Formula, Space group, Theory, Lowest zone-centre optic mode frequency (negative when imaginary) [cm⁻¹]
Zr2N, R-3m, DFT (r2SCAN), 158.4
Nb3Ir5, Amm2, DFT-PBEsol, 105.6